Simulation summary

Compound, Symmetry, Case, Method, Remark, Result
clean hexagonal La2O3(0001), -, "F atom (bonded to 3 La of the surface; F-surface La 2.38 to 2.55 Å) of reacted NF3 (split into NO (with O from the slab, on La and O) and 3 × F (on La)), coverage 0.83 per nm²", r²SCAN ΔSCF on r²SCAN+rVV10 geometries, "not checked against measurements; other products may be lower; a little less sure, as it converged slowly", F 1s core-level shift (CLS) from the line of F bound to N in gas-phase NF3 -5.66 eV; final-state term of ΔBE(F 1s) vs. gas-phase NF3 (reference F bonded to N) -1.97 eV
AlN (aluminum nitride), -, "vacancy on the Al sublattice adjacent to a Ga dopant on an Al site (V_{Al}–Ga_{Al}), net spin 2 μB at charge +1 and 3 μB at charge 0", DD-r²SCAN, may be a broken-symmetry spin state; such values missed their lab check, "lattice relaxation energy in charge state +1, starting from the relaxed structure of charge state 0 0.63 eV; Huang–Rhys factor on the q = +1 potential energy surface, starting from the q = 0 structure 9.1; effective phonon frequency ħΩ for charge state +1 in the +1/0 configuration coordinate diagram 59 meV; lattice relaxation energy in charge state 0, starting from the relaxed structure of charge state +1 0.50 eV; Huang–Rhys factor on the q = 0 potential energy surface, starting from the q = +1 structure 7.3; effective phonon frequency ħΩ for charge state 0 in the +1/0 configuration coordinate diagram 54 meV"
GaN (gallium nitride), -, "Pt dopant on a Ga site (Pt_{Ga}), charge +2, spin 1/2, about Cs symmetry, nucleus: Ga with 4 N at 1.92 to 2.01 Å, 3.28 Å from the atom with the most spin, mean of 2 alike", HSE, -, nuclear quadrupole coupling constant (NQCC) of gallium-69 24.8 MHz; asymmetry parameter of the electric-field-gradient (EFG) tensor 0.11; ∫(ρ↑ − ρ↓) dV over the atom's Voronoi cell 0.005 electrons; local s-channel spin population (PAW-sphere projection) 0.001 electrons; p-orbital spin population in the atom's PAW sphere 0.003 electrons; atomic d spin population ρ_d (PAW sphere) 0.002 electrons
Ti segregated at the Σ9 (114)[1-10] symmetric tilt grain boundary in fcc Ir, -, one solute atom per 1.25 nm², r²SCAN, this method missed its lab check, segregation energy at the preferred site with respect to the substitutional position in bulk Ir (negative = exothermic) -0.41 eV
"hydrogenated silicon-rich silicon nitride (SRN, a-SiN:H, H atomic fraction 13%) represented by Si52N56H16", -, "reaction Si-H + H2 → Si-H + H2 of one molecule with one Si-H bond, at one 1.49 Å bond picked for a low transition state, with the attacked Si bonded to 1 H, 2 N and 1 Si, and the leaving H to 1 Si, in the product", r²SCAN+rVV10, the glass is a bond-switching model, r(Si_attacked–H_mol) for the molecule's attacking atom 1.49 angstrom
zircon-type ZrSiO4, -, "Ba dopant on a Si site (Ba_{Si}), with the pure elements as reservoirs", HSE, not checked against measurements, energy of defect formation with the Fermi level at the gap centre 8.89 eV; lowest-formation-energy charge state at midgap -2 e; formation energy E_f of the defect with charge +3 for a Fermi level at the top of the valence band 5.89 eV; formation energy E_f of the defect with charge +1 for a Fermi level at the top of the valence band 7.95 eV; formation energy E_f of the defect with charge 0 for a Fermi level at the top of the valence band 9.40 eV; formation energy E_f of the defect with charge -2 for a Fermi level at the top of the valence band 15.35 eV
(2×1)-reconstructed Si0.5Ge0.5(100) surface with each dimer atom terminated by one hydrogen atom, -, "etch step (*Ge)2(*SiH)Ge• + HCl(g) → (*Ge)2(*SiH)GeCl + H(g) (the dangling bond taking Cl from HCl), 1.22 nm² cell", r²SCAN+rVV10, this method missed its lab check on barriers; one random arrangement of the alloy; semilocal DFT tends to lower or remove radicals' barriers, "activation barrier relative to the adsorbed reactants 1.02 eV; transition state energy E_TS referenced to the free reactants 0.80 eV; reverse barrier from the adsorbed products 0.05 eV; effective barrier (largest energy rise from an earlier to a later state along the pathway, including desorption) 1.02 eV"
gas-phase dissociation Hf(NMe2)(OH)2⁺ → Hf(OH)2 + NMe2⁺ (rearranged), -, -, ωB97M-V//ωB97X-D3(BJ), not checked against measurements, ΔE of dissociation at 0 K 3.47 eV
zinc-blende GaAs, F-43m, "Ta on Ga's site, charge +2, atom: Ga with 4 As at 2.44 to 2.53 Å, 4.1 Å from the defect", HSE06 ΔSCF on r²SCAN geometries, "such values missed their lab check, which had only other elements; one k-point can split like atoms by about 0.3 eV", binding-energy shift of the Ga 2p photoemission peak from its position in the defect-free material 0.52 eV
single germanium vacancy near the boundary between SiO2 and (001) Si0.5Ge0.5 pseudomorphically strained to silicon, -, "4.9 Å into the Si0.5Ge0.5 from interface 1, at a site bonded to 2 Ge + 2 Si", HSE, one site in one model; one charge is only metastable; this method missed its lab check, "ε(+1/0) − E_VBM, Si0.5Ge0.5 -0.39 eV; energy from the +1/0 defect transition level up to the Si0.5Ge0.5 CBM 1.13 eV; (+1/0) charge transition level above the a-SiO2 VBM 3.59 eV; (+1/0) charge transition level below the CBM of amorphous SiO2 3.88 eV"
"BCl3 adsorbed on fluorinated α-Al2O3(0001), with 5.1 terminal F and 5.1 bridging F per nm²", -, "coverage 0.73 per nm², intact", ωB97M-V//r²SCAN+rVV10, "not checked against measurements; at best metastable, as a reacted form is lower in r2SCAN+rVV10", adsorption energy E_ads (negative = exothermic) -0.52 eV
a-InGaZnO4 at a low density of 5.53 g/cm³, -, "O atom (neighbours Ga at 1.90 Å (which has 4 O), Ga at 1.94 Å (5 O), Zn at 2.12 Å (5 O), In at 2.17 Å (6 O)), defect-free, quenched sample 5, 1 eV broadening, energy scale calibrated to ZnO's measured peak", r²SCAN with half a core hole, not checked against measurements; a learned potential made the glass, O K-edge XAS peak cross-section (1st of 3 peaks) 1.26 Mb; O K-edge absorption cross section at the 2nd of 3 peaks 0.69 Mb; absolute height of the 3rd of 3 oxygen K-edge absorption peaks 0.68 Mb
near-interface V_As–S defect at Al2O3 on the cation-terminated In0.5Ga0.5As(001) surface, -, "2.0 Å into the In0.5Ga0.5As from interface 1, the upper cation-terminated (001) face of In0.5Ga0.5As against Al2O3", r²SCAN, one site in one model; includes a wider rearrangement of the stack; not checked against measurements, "S binding energy at fixed charge state q = +1 (free-atom reference, positive = bound) 5.30 eV; S binding energy at fixed charge state q = 0 (free-atom reference, positive = bound) 4.58 eV; S binding energy at fixed charge state q = -1 (free-atom reference, positive = bound) 3.94 eV; S binding energy E_b (free-atom reference, E_F at the In0.5Ga0.5As VBM, positive = bound) 5.30 eV; S binding energy relative to the gas-phase atom (positive when bound, E_F midway between the VBM and CBM of In0.5Ga0.5As) 5.30 eV; S binding energy relative to the gas-phase atom (positive when bound, electron chemical potential at the In0.5Ga0.5As CBM) 5.30 eV"
"β-Ga2O3, clean (010) surface", -, "ordered monolayer of the sulfonic acid C12H26O3S (R-SO3H → RSO3* + H*, R = dodecyl, H* on a surface anion), 1.46 molecules per nm², 1 per cell", rev-vdW-DF2, this kind of calculation missed its lab check; such tilts were far too large, chain tilt with respect to the substrate normal 75 °
the product complex of the gas-phase ligand exchange NbH2F3 + AlH3 → NbH3F2 + AlH2F, -, singlet, r²SCAN-D4//ωB97X-D3(BJ), not checked against measurements, ΔH(298 K) relative to separated reactants -163.0 kJ mol⁻¹
interstitial hydrogen near the HfO2/Ge(001) heterointerface, -, "1.4 Å into the amorphous HfO2 from interface 2, the lower (001) face of Ge against HfO2, bonded to 1 O at charge +1, bonded to 2 Hf at charge -1, Fermi level at the VBM of Ge, against H2 molecules", HISS, one site in one model; includes a wider rearrangement of the stack; its depth differs with its charge; not checked against measurements, E_form(q = -1) 3.05 eV